DFT results

r²SCAN+U gives Ba4CaPu3O12 (space group C2/m) a Pu–O nearest-neighbor distance of 2.05 angstrom, a Ca–O nearest-neighbor distance of 2.31 angstrom and a Ba–O nearest-neighbor distance of 2.79 angstrom.